First-principles data

1. H (space group P6_3/mmc), 4 GPa: HSE06+D3 density 0.257 g/cm³, mean distance to the nearest neighbour 0.741 Å, shortest distance from H to its first shell of neighbours 0.741 Å, longest distance from H to its first shell of neighbours 0.741 Å; vs lab value: H2 (solid, P63/mmc) at ambient pressure: density 86.79 kg/m³, or 0.08679 g/cm³ (13.947 K, at the triple point)